Calculated properties

rev-vdW-DF2 predicts that an ordered monolayer of the sulfonic acid C12H26O3S (R-SO3H → RSO3* + H*, R = dodecyl, H* on a surface anion) on bare tetragonal SrTiO3(001), SrO-ended (3.3 molecules per nm², 1 per cell) (remark: this kind of calculation missed its lab check; such changes were mostly too negative) has a work function change upon coating (vacuum level shift, no band bending) of 1.17 eV.
r²SCAN gives near-interfacial V_O in an amorphous HfO2/SiO2 bilayer, both layers amorphous (2.7 Å into the amorphous HfO2 from interface 1) (remark: one site in one model; shallow levels aren't counted; includes a wider rearrangement of the stack; a lower structure may be missing) a thermodynamically stable charge state with E_F at the valence band maximum of amorphous HfO2 of 2 e and an equilibrium defect charge in the n-type limit, E_F = E_C of amorphous HfO2 of 0.00 e.
rev-vdW-DF2 predicts that the elementary step *Al(CH3CH(CH2)CH3)2F → *Al(CH3CH(CH2)CH3)F + *CH3CH(CH2)CH3 over the Al-terminated Ni2Al3 (10-11) facet (remark: this method missed its lab check) has an activation energy from the adsorbed reactant of 0.49 eV and a transition-state energy relative to the gas-phase reactant of -1.66 eV.
r²SCAN gives an O atom (bonded to 3 In; 3.69 Å from the defect) at interstitial H (charge -1; as a hydroxyl; nearest metals In at 2.6 Å, In at 2.8 Å, In at 2.8 Å, In at 2.8 Å and In at 2.8 Å) in amorphous In-Zn oxide (In:Zn = 5:1) (remark: such values missed their lab check; a learned potential made the glass; it may ionize in a larger cell; metals trap two of the electrons, and in HSE06 such forms are almost never as stable as charge +1; includes a lasting rearrangement of the glass; the sign means little, as η is near 1) an oxygen-17 quadrupolar coupling C_Q of 3.96 MHz and an asymmetry η_Q of the quadrupole coupling tensor of 0.92.
PBEsol on r²SCAN geometries gives vacancy-mediated K diffusion in hexagonal NbSi2 (space group P6_222, hexagonal) (on Si's site, paired with a vacancy of Si, rich limits set by the pure elements or spontaneous vacancies, ignoring other compounds) (remark: the same calculation in r2SCAN missed its lab check; diffusion in real samples may be far faster) a diffusion activation energy at the equilibrium vacancy concentration under Nb-rich conditions of 2.08 eV and a diffusion activation energy at the equilibrium vacancy concentration under Si-rich conditions of 3.07 eV.
r²SCAN predicts that rhenium impurity atoms dissolved in cubic ScAl (space group Pm-3m, cubic) (rich limits set by the pure elements or spontaneous vacancies, ignoring other compounds) (remark: this method missed its lab check) has a Q (V_Al mechanism, equilibrium, Sc-rich, from the most stable site) of 3.58 eV and an equilibrium activation energy Q for diffusion via Al vacancies in the Al-rich limit, measured from its lowest-energy site of 4.56 eV.
r²SCAN-D4 on a saddle from the learned potential OrbMol-v2 gives the gas-phase silylation NbH3Cp2 + SiH4 → NbH3(SiH3)Cp + CpH (remark: not checked against measurements; DFT didn't confirm this saddle) an electronic energy of the singlet transition state relative to the separated reactants of 215.9 kJ/mol.
r²SCAN gives the (Au_Si + B_Si) complex in diamond cubic Si (in its lowest form at each charge) (remark: the spin is unsure) an E(+1/0) - E_VBM of 0.11 eV, a pressure coefficient of the (+1/0) charge transition level with respect to the valence band edge of -5 meV/GPa and a shift per unit pressure of the (+1/0) trap depth measured from the conduction band edge, E_C − E_T of -12 meV/GPa.
HSE06 gives a vacancy of Mo beside O on S's site in free-standing monolayer 2H-MoS2 (remark: a charge is only barely stable; such values missed their lab check) an E(−1/−2) - E_VBM of 2.12 eV, an E_CBM - E(−1/−2) of 0.10 eV and a CTL (-1/-2) w.r.t. vacuum of -4.26 eV.
r²SCAN gives Si_3≡Si• plus SH near the Si(001) interface with HfSiO4 (0.6 Å into the Si from interface 2, the lower (001) face of Si against HfSiO4) (remark: one site in one model; shallow levels aren't counted; a lower structure may be missing; its depth differs with its charge) a stable charge state throughout the Si band gap of 0.00 e.
r²SCAN+rVV10//rev-vdW-DF2 gives the reaction WOCl4* → WCl4* + O* on Si-terminated tetragonal WSi2(112) precovered with 7.2 H per nm² (1.24 nm² cell) (remark: the same calculation in rev-vdW-DF2 missed its lab check on clean surfaces' barriers; the layer rearranges into a higher form than its reference, and a lower one may exist; DFT didn't follow the whole path) an activation energy from the adsorbed reactant of 1.29 eV.
HSE06 ΔSCF on r²SCAN+rVV10 geometries gives a C atom (in a molecule with no bond to the surface; bonded to 3 H and C) of intact adsorbed Si(nPr)(OMe)3 on α-cristobalite SiO2(101) with 4.9 single silanols per nm² (coverage 0.61 per nm²) (remark: not checked against measurements) a core-level C 1s binding-energy shift (relative to C bonded to 3 H and C in gaseous Si(nPr)(OMe)3) of 0.64 eV.